Relaxed structures from a DFT study of interstitial Ag at the Zn core of the 30° Shockley partial in ZnS (F-43m)

They can include metastable forms and reference structures, such as a clean host or a free molecule. Learned potentials proposed many of the starting structures, and made any amorphous part.

The defect in the dipole's cell (AgS288Zn288, charge -1), relaxed in r2SCAN:
577
Lattice="20.4859 -18.6917 0.9476 19.2474 18.6917 -1.1336 0 0 15.2456" pbc="T T T"
Zn 12.672 9.674 -0.452
Zn 25.905 9.763 -0.524
S 25.896 12.073 -0.481
S 21.553 5.836 -0.376
Zn 17.107 6.58 -0.37
Zn 23.737 6.637 -0.436
S 17.101 8.922 -0.392
S 23.713 8.959 -0.442
Zn 19.302 9.711 -0.392
S 12.7 12.03 -0.438
S 19.318 12.046 -0.362
Zn 14.916 12.803 -0.364
Zn 21.521 12.847 -0.395
S 21.558 15.177 -0.325
Zn 17.193 15.941 -0.277
Zn 19.595 0.389 -0.114
Zn 12.988 0.325 -0.031
Zn 17.548 -2.727 0.085
Zn 24.172 -2.703 0.119
S 15.383 -3.521 0.165
Zn 28.775 -5.93 0.325
S 13.263 -6.658 0.362
S 28.91 -3.596 0.448
Zn 11.033 -2.735 0.391
Zn 8.856 -5.841 0.561
S 8.839 -3.544 0.645
Zn 29.319 0.604 0.624
S 35.461 -3.546 0.668
Zn 31.162 -2.805 0.725
Zn 4.521 -2.706 0.751
S 37.801 -0.411 0.783
Zn 35.625 0.377 0.841
S 4.59 -0.372 0.856
Zn 2.431 0.414 0.926
S 31.418 -0.438 1.019
Zn 9.138 0.304 0.966
S 35.752 2.711 1.005
Zn 4.838 3.517 1.1
Zn 31.453 3.561 1.13
S 9.325 2.673 1.222
S 31.451 5.874 1.193
S 29.269 2.821 1.322
Zn 7.125 6.589 1.255
S 11.562 5.756 1.414
Zn 27.022 6.688 1.359
S 27.009 8.995 1.375
Zn 24.813 12.869 1.435
Zn 11.572 3.368 1.459
Zn 24.903 3.534 1.51
S 18.238 5.824 1.541
S 24.85 5.857 1.464
Zn 13.766 6.541 1.492
Zn 20.43 6.61 1.525
S 13.779 8.899 1.462
S 20.412 8.942 1.511
Zn 15.985 9.681 1.512
Zn 22.608 9.74 1.467
S 16.014 12.027 1.54
S 22.611 12.065 1.502
Zn 18.222 12.82 1.549
S 16.113 2.707 1.596
S 22.734 2.727 1.607
Zn 18.296 3.488 1.613
S 18.275 15.157 1.622
Zn 20.485 15.965 1.591
S 27.371 -0.351 1.74
S 20.714 -0.396 1.804
Zn 16.303 0.374 1.803
Zn 22.878 0.402 1.772
S 14.16 -0.415 1.879
S 23.089 -15.941 2.037
S 18.678 -3.507 1.996
S 25.371 -3.476 2.009
Zn 20.858 -2.725 1.971
Zn 18.706 -15.175 2.075
S 18.768 -12.842 2.139
S 25.377 -12.827 2.121
Zn 20.973 -12.051 2.108
S 20.991 -9.713 2.122
Zn 23.197 -8.937 2.126
S 16.554 -6.622 2.149
S 23.194 -6.594 2.083
Zn 18.74 -5.834 2.087
Zn 25.402 -5.823 2.118
Zn 14.254 -2.733 2.066
Zn 27.583 -2.677 2.102
Zn 14.404 -12.055 2.224
S 27.626 -9.742 2.193
Zn 16.581 -8.943 2.172
S 14.392 -9.742 2.257
Zn 29.851 -9.016 2.304
S 29.878 -6.661 2.27
Zn 12.157 -5.874 2.274
S 12.121 -3.587 2.26
Zn 9.97 -8.94 2.4
S 9.953 -6.636 2.449
Zn 32.102 -5.928 2.436
S 32.221 -3.586 2.601
S 5.581 -3.506 2.643
Zn 34.425 -2.765 2.609
Zn 7.795 -2.695 2.57
Zn 38.897 0.396 2.696
S 1.335 -0.388 2.827
S 7.835 -0.388 2.752
S 34.593 -0.429 2.781
Zn 5.709 0.409 2.767
Zn 32.457 0.431 2.875
Zn 34.708 3.522 2.927
S 5.933 2.749 3.007
S 32.507 2.747 3.039
Zn 8.203 3.434 3.114
Zn 30.345 6.659 3.104
Zn 28.147 3.591 3.209
S 8.223 5.805 3.169
S 28.142 5.899 3.24
Zn 10.452 6.529 3.31
S 10.468 8.895 3.273
Zn 25.902 9.765 3.288
S 25.895 12.075 3.33
S 12.759 2.665 3.406
S 26.008 2.744 3.426
S 14.907 5.801 3.409
S 21.548 5.84 3.432
Zn 17.105 6.581 3.44
Zn 23.732 6.638 3.367
S 17.1 8.922 3.42
S 23.711 8.96 3.367
Zn 12.681 9.655 3.373
Zn 19.3 9.712 3.418
S 12.717 12.004 3.401
S 19.318 12.047 3.45
Zn 21.521 12.849 3.415
S 19.432 2.72 3.53
Zn 14.946 3.452 3.479
Zn 21.608 3.513 3.498
Zn 14.927 12.789 3.457
S 21.559 15.178 3.487
Zn 17.214 15.937 3.549
Zn 26.169 0.423 3.566
S 10.926 -0.545 3.694
S 17.431 -0.401 3.722
S 24.016 -0.393 3.682
Zn 19.592 0.392 3.69
Zn 12.984 0.325 3.778
Zn 22.002 -15.163 3.946
S 22.007 -3.495 3.883
Zn 17.55 -2.727 3.892
Zn 24.203 -2.724 3.888
S 19.789 -15.958 3.976
S 22.069 -12.823 4.01
Zn 24.285 -12.05 4.026
S 24.31 -9.702 4.035
Zn 19.884 -8.938 4.029
S 19.866 -6.606 3.994
S 26.537 -6.584 4.036
Zn 22.062 -5.831 3.98
S 15.384 -3.521 3.975
S 15.488 -12.847 4.122
Zn 17.686 -12.052 4.052
S 17.688 -9.724 4.073
Zn 26.527 -8.944 4.087
Zn 15.436 -5.838 4.056
Zn 28.753 -5.813 4.127
S 28.776 -3.439 4.061
Zn 13.284 -8.965 4.17
S 13.263 -6.66 4.172
Zn 11.031 -2.735 4.2
S 11.078 -9.724 4.29
Zn 8.855 -5.841 4.371
Zn 31.009 -2.773 4.424
S 35.491 -3.56 4.508
S 8.837 -3.544 4.455
Zn 4.522 -2.704 4.563
S 37.827 -0.415 4.611
S 4.593 -0.371 4.669
S 31.223 -0.411 4.711
Zn 2.435 0.416 4.739
Zn 35.666 0.387 4.685
Zn 9.137 0.305 4.777
S 35.767 2.718 4.828
Zn 4.84 3.522 4.911
Zn 31.473 3.595 4.946
S 9.326 2.673 5.034
S 31.445 5.894 5.006
Zn 29.267 0.618 5.068
S 29.258 2.864 5.14
Zn 7.127 6.598 5.065
Zn 27.026 6.674 5.149
S 11.565 5.752 5.232
S 27.011 8.982 5.178
Zn 24.813 12.872 5.246
Zn 11.574 3.366 5.274
Zn 24.886 3.544 5.31
S 24.847 5.863 5.269
Zn 13.77 6.535 5.31
Zn 20.425 6.614 5.333
S 13.786 8.891 5.286
S 20.41 8.945 5.321
Zn 15.991 9.675 5.329
Zn 22.605 9.745 5.274
S 22.611 12.069 5.313
S 16.108 2.707 5.404
S 22.725 2.729 5.409
Zn 18.289 3.49 5.419
S 18.235 5.826 5.351
S 16.022 12.019 5.362
Zn 18.228 12.815 5.366
S 18.285 15.151 5.447
Zn 20.493 15.963 5.409
S 27.316 -0.383 5.543
S 20.715 -0.394 5.604
Zn 16.293 0.374 5.607
Zn 22.879 0.404 5.557
S 14.153 -0.417 5.686
S 23.091 -15.938 5.848
S 18.681 -3.505 5.803
S 25.358 -3.478 5.825
Zn 20.862 -2.723 5.771
Zn 18.721 -15.169 5.893
S 25.38 -12.822 5.932
Zn 20.977 -12.048 5.92
S 20.993 -9.711 5.934
Zn 23.198 -8.935 5.936
S 23.191 -6.592 5.894
Zn 18.741 -5.832 5.896
Zn 25.398 -5.829 5.927
Zn 14.249 -2.734 5.873
Zn 27.57 -2.73 5.889
S 18.772 -12.837 5.952
Zn 14.408 -12.047 6.035
S 27.628 -9.73 6.003
Zn 16.583 -8.94 5.982
S 16.555 -6.619 5.959
S 14.392 -9.736 6.069
Zn 29.846 -8.982 6.101
S 29.862 -6.614 6.053
Zn 12.154 -5.876 6.083
S 12.117 -3.589 6.069
Zn 9.969 -8.943 6.207
Zn 32.088 -5.888 6.234
S 9.951 -6.639 6.258
S 32.136 -3.532 6.33
Zn 34.371 -2.769 6.394
Zn 7.797 -2.694 6.382
S 5.583 -3.504 6.455
Zn 38.913 0.399 6.52
S 1.346 -0.39 6.644
S 7.838 -0.388 6.564
S 34.504 -0.422 6.556
Zn 5.711 0.411 6.579
Zn 32.361 0.422 6.625
Zn 34.698 3.52 6.738
S 32.487 2.736 6.843
S 5.935 2.751 6.818
Zn 8.205 3.438 6.925
Zn 30.345 6.671 6.925
S 8.225 5.811 6.978
Zn 28.12 3.625 7.053
S 28.137 5.918 7.052
Zn 10.451 6.545 7.117
S 10.461 8.918 7.074
Zn 25.904 9.763 7.092
S 25.897 12.074 7.139
S 12.763 2.662 7.22
S 25.991 2.76 7.227
S 14.912 5.797 7.226
S 21.544 5.845 7.238
Zn 23.724 6.652 7.168
S 17.106 8.917 7.236
S 23.709 8.97 7.173
Zn 12.675 9.677 7.179
Zn 19.306 9.709 7.234
S 12.7 12.033 7.199
Zn 21.525 12.846 7.23
S 19.421 2.721 7.335
Zn 14.95 3.448 7.296
Zn 21.592 3.519 7.297
Zn 17.11 6.576 7.257
S 19.324 12.043 7.266
Zn 14.918 12.798 7.262
S 21.565 15.176 7.303
Zn 26.133 0.452 7.389
Zn 17.19 15.938 7.351
S 10.929 -0.546 7.509
S 17.414 -0.403 7.525
S 23.996 -0.39 7.477
Zn 19.568 0.393 7.479
Zn 12.988 0.323 7.593
S 21.994 -3.496 7.692
Zn 17.539 -2.729 7.694
Zn 24.184 -2.722 7.695
S 19.796 -15.957 7.792
Zn 22.009 -15.161 7.76
S 22.071 -12.822 7.823
Zn 24.287 -12.05 7.837
S 24.309 -9.702 7.846
Zn 19.882 -8.941 7.84
S 19.861 -6.609 7.805
S 26.53 -6.584 7.849
Zn 22.056 -5.833 7.79
S 15.376 -3.523 7.782
S 28.766 -3.442 7.826
S 15.48 -12.849 7.934
Zn 17.681 -12.054 7.863
S 17.684 -9.727 7.884
Zn 26.525 -8.945 7.898
Zn 15.433 -5.839 7.866
Zn 28.747 -5.822 7.933
Zn 13.283 -8.962 7.983
S 13.26 -6.658 7.982
Zn 11.033 -2.736 8.013
S 11.076 -9.716 8.102
Zn 8.857 -5.841 8.182
Zn 31.004 -2.761 8.218
S 8.839 -3.545 8.267
S 35.455 -3.549 8.297
Zn 4.526 -2.704 8.376
S 37.794 -0.412 8.405
S 4.597 -0.371 8.482
S 31.182 -0.399 8.501
Zn 35.624 0.384 8.464
Zn 9.139 0.306 8.589
Zn 2.441 0.416 8.556
S 35.756 2.714 8.633
Zn 4.843 3.521 8.724
S 9.327 2.675 8.845
Zn 31.463 3.593 8.766
S 31.44 5.892 8.819
Zn 7.128 6.597 8.876
Zn 29.24 0.626 8.972
S 29.244 2.872 8.956
S 11.565 5.757 9.037
Zn 27.021 6.689 8.967
S 27.009 8.994 8.988
Zn 11.575 3.369 9.084
Zn 24.851 3.581 9.106
S 24.836 5.889 9.07
Zn 13.769 6.542 9.119
S 13.783 8.9 9.088
S 20.415 8.94 9.137
Zn 15.99 9.68 9.138
Zn 22.61 9.739 9.092
S 22.614 12.064 9.128
Zn 24.816 12.869 9.057
S 16.115 2.704 9.221
S 22.703 2.736 9.207
Zn 18.297 3.485 9.239
S 18.241 5.821 9.167
Zn 20.432 6.609 9.152
S 16.018 12.025 9.164
Zn 18.225 12.817 9.173
S 18.275 15.155 9.246
Zn 20.485 15.964 9.216
S 27.268 -0.376 9.317
Zn 22.809 0.411 9.327
S 20.664 -0.401 9.396
Zn 16.302 0.371 9.426
S 14.159 -0.417 9.502
S 18.655 -3.514 9.609
S 25.336 -3.477 9.633
Zn 20.827 -2.727 9.567
Zn 27.546 -2.723 9.638
S 23.095 -15.938 9.662
Zn 18.712 -15.172 9.702
S 25.381 -12.823 9.744
Zn 20.974 -12.052 9.731
S 20.989 -9.715 9.745
Zn 23.195 -8.941 9.747
S 23.183 -6.596 9.706
Zn 18.733 -5.84 9.706
Zn 25.386 -5.832 9.737
Zn 14.253 -2.734 9.688
S 18.768 -12.84 9.762
Zn 14.402 -12.049 9.85
S 27.628 -9.731 9.813
Zn 16.578 -8.944 9.794
S 16.547 -6.624 9.77
S 14.387 -9.738 9.88
Zn 29.844 -8.975 9.91
S 29.852 -6.603 9.864
Zn 12.156 -5.875 9.897
S 12.12 -3.588 9.883
Zn 9.97 -8.939 10.024
Zn 32.079 -5.873 10.044
S 9.952 -6.636 10.071
S 32.108 -3.515 10.138
Zn 34.354 -2.765 10.2
Zn 7.799 -2.695 10.194
S 5.585 -3.506 10.268
S 34.508 -0.423 10.349
Zn 38.895 0.395 10.317
S 1.333 -0.389 10.448
S 7.84 -0.388 10.377
Zn 5.714 0.41 10.393
Zn 32.363 0.416 10.441
Zn 34.687 3.518 10.547
S 5.936 2.75 10.63
S 32.483 2.739 10.651
Zn 8.206 3.437 10.736
Zn 30.34 6.665 10.746
S 8.224 5.81 10.79
Zn 28.107 3.626 10.876
S 28.129 5.927 10.861
Zn 10.452 6.541 10.925
S 10.463 8.912 10.875
Zn 25.904 9.765 10.907
S 12.764 2.665 11.03
S 25.952 2.813 11.006
S 14.912 5.8 11.034
Zn 23.734 6.639 11
S 17.104 8.92 11.045
S 23.713 8.96 10.992
Zn 12.674 9.678 10.985
Zn 19.305 9.71 11.045
S 12.701 12.034 10.998
S 25.897 12.075 10.952
Zn 21.523 12.846 11.04
Zn 25.978 0.519 11.068
Zn 14.951 3.451 11.107
Zn 21.61 3.508 11.129
S 21.551 5.836 11.058
Zn 17.11 6.579 11.067
S 19.32 12.045 11.074
Zn 14.918 12.801 11.068
S 21.56 15.176 11.111
S 23.884 -0.397 11.24
S 19.434 2.716 11.156
Zn 17.187 15.94 11.156
S 10.932 -0.544 11.322
S 17.428 -0.404 11.347
Zn 19.588 0.387 11.315
Zn 12.99 0.325 11.405
S 21.934 -3.516 11.491
Zn 17.545 -2.73 11.516
Zn 24.093 -2.721 11.466
S 19.79 -15.96 11.6
Zn 22.003 -15.165 11.57
S 22.067 -12.825 11.633
Zn 24.284 -12.054 11.648
S 19.849 -6.619 11.616
Zn 22.043 -5.85 11.603
S 15.38 -3.523 11.598
S 28.75 -3.424 11.6
S 15.478 -12.851 11.744
Zn 17.677 -12.058 11.675
S 17.679 -9.731 11.695
S 24.306 -9.706 11.658
Zn 26.524 -8.955 11.71
Zn 19.875 -8.949 11.651
S 26.525 -6.59 11.655
Zn 15.433 -5.84 11.68
Zn 28.732 -5.817 11.75
Zn 13.283 -8.964 11.797
S 13.261 -6.66 11.795
Zn 11.034 -2.735 11.826
S 11.076 -9.719 11.916
Zn 8.857 -5.84 11.995
Zn 31.03 -2.659 12.039
S 8.84 -3.544 12.079
S 35.455 -3.548 12.095
Zn 4.523 -2.706 12.186
S 37.794 -0.412 12.211
S 4.591 -0.372 12.291
S 31.164 -0.332 12.279
Zn 35.622 0.381 12.266
Zn 9.14 0.305 12.401
Zn 2.432 0.414 12.362
S 35.751 2.712 12.439
Zn 4.839 3.519 12.535
Zn 31.433 3.569 12.585
S 31.443 5.881 12.632
S 9.327 2.674 12.656
Zn 7.126 6.593 12.688
S 29.215 2.9 12.758
S 11.564 5.757 12.847
Zn 27.022 6.687 12.784
S 27.009 8.994 12.802
Zn 11.574 3.369 12.894
S 24.849 5.859 12.899
Zn 13.768 6.542 12.927
S 13.781 8.901 12.896
S 20.414 8.94 12.948
Zn 15.987 9.683 12.947
Zn 22.609 9.739 12.904
S 22.613 12.064 12.938
Zn 24.815 12.869 12.87
Zn 27.183 -2.541 12.99
S 27.025 -0.249 12.957
S 16.116 2.705 13.032
S 22.731 2.723 13.04
Zn 24.896 3.536 12.976
S 18.241 5.822 12.978
Zn 20.433 6.608 12.964
S 16.013 12.028 12.974
Zn 18.221 12.819 12.983
Zn 20.482 15.964 13.025
Zn 18.299 3.485 13.051
S 18.272 15.156 13.054
S 20.704 -0.399 13.235
Zn 16.305 0.372 13.24
Zn 22.87 0.398 13.192
S 14.162 -0.416 13.314
S 18.669 -3.511 13.431
S 25.211 -3.522 13.417
Zn 20.846 -2.726 13.408
Zn 29.212 0.701 13.36
S 23.091 -15.941 13.472
Zn 18.705 -15.176 13.511
Zn 20.969 -12.057 13.543
S 23.173 -6.61 13.518
Zn 18.735 -5.838 13.522
Zn 14.254 -2.733 13.501
S 18.764 -12.844 13.573
S 25.379 -12.826 13.555
S 20.983 -9.721 13.557
S 27.627 -9.736 13.625
Zn 23.188 -8.952 13.56
Zn 16.579 -8.945 13.607
S 16.55 -6.624 13.583
Zn 25.386 -5.876 13.551
Zn 14.399 -12.055 13.663
S 14.389 -9.741 13.693
Zn 29.848 -8.993 13.714
S 29.867 -6.624 13.653
Zn 12.156 -5.875 13.709
S 12.121 -3.588 13.695
Zn 9.97 -8.94 13.836
Zn 32.088 -5.869 13.844
S 9.953 -6.636 13.884
S 32.136 -3.518 13.94
Zn 34.374 -2.76 14.008
Zn 7.797 -2.695 14.005
S 5.583 -3.506 14.078
Zn 38.892 0.395 14.126
S 7.837 -0.388 14.187
S 34.534 -0.425 14.161
Zn 5.71 0.409 14.202
S 1.331 -0.389 14.259
Zn 32.352 0.345 14.253
S 5.934 2.749 14.441
Zn 34.671 3.501 14.355
Ag 29.177 -1.556 14.457
S 32.479 2.698 14.457
Zn 8.204 3.435 14.547
S 8.223 5.807 14.601
Zn 30.348 6.666 14.553
Zn 28.157 3.659 14.709
S 28.133 5.952 14.685
Zn 10.45 6.539 14.737
S 10.459 8.91 14.691
S 12.762 2.665 14.841
S 14.91 5.801 14.843
S 26.022 2.743 14.867
Zn 14.95 3.451 14.916
Zn 21.614 3.506 14.941
S 19.436 2.717 14.968
S 10.93 -0.544 15.131
S 23.981 -0.389 15.123
Zn 26.149 0.4 15.063
S 17.434 -0.402 15.16
S 21.988 -3.502 15.323
S 19.787 -15.961 15.409
Zn 22 -15.166 15.381
S 22.066 -12.827 15.445
S 19.858 -6.612 15.429
Zn 22.053 -5.838 15.421
Zn 17.674 -12.062 15.486
Zn 24.282 -12.057 15.46
S 17.681 -9.732 15.507
S 24.304 -9.711 15.469
Zn 26.52 -8.96 15.524
Zn 19.878 -8.945 15.464
S 26.532 -6.6 15.471
Zn 15.436 -5.837 15.492
S 15.478 -12.862 15.554
Zn 13.286 -8.962 15.608
S 11.081 -9.717 15.727
